HfTiAsSb [P3m1], ordered, space group P3m1, 12% unlike pairs; r²SCAN; cell volume per atom: 20.7 Å3/atom